| Compound | Space group | Theory | θ_D from elastic constants [K] |
|---|---|---|---|
| Au1 Cu1 Ni3 Sn2 | Cm, monoclinic | PBEsol | 224.4 |
| Au2 Y3 Zn3 | Cmcm, orthorhombic | PBEsol | 196.5 |
| Co2 Ge2 Ti1 Zr3 | Pm, monoclinic | PET-OMat-S (machine-learned potential) | 376.3 |
| Hg2 Mg1 Se2 Te3 Zn2 | P1, triclinic | PET-MAD-S 1.6+D3(BJ) (machine-learned potential) | 180.8 |
| Ga3 In1 S6 | P1, triclinic | PET-OMat-S+D3(BJ) (machine-learned potential) | 287.5 |
| Au3 Bi1 In1 Sb1 | P2_1/m, monoclinic | PBEsol | 131.2 |
| Ca1 Cu1 Ru1 Sr1 Zn6 | Cm, monoclinic | PET-OMat-S (machine-learned potential) | 205.3 |
| In1 Pt1 Rh1 Sc1 | I-4m2, tetragonal | PBEsol | 321.1 |
| S2 Sb1 Sn1 Y4 | P2/m, monoclinic | PET-OMat-S (machine-learned potential) | 290.1 |
| N2 P1 W3 | P-62c, hexagonal | SevenNet-l3i5 (machine-learned potential) | 418.6 |
| Ir1 Mo1 Re2 Ta4 | Pmmm, orthorhombic | r2SCAN | 360.8 |
| OsInO4 | P21/c | MACE-MPA-0 (machine-learned potential) | 407.6 |
| Au3Ag4Sn2 | C2/m | PBEsol | 176.2 |
| Bi1 Sc4 Te3 | Cmmm, orthorhombic | r2SCAN | 265.3 |
| strontium chromate (SrCrO4) | I4_1/a, tetragonal | PBEsol | 383.5 |
| Mn3Co2 | C2/c | r2SCAN | 629.4 |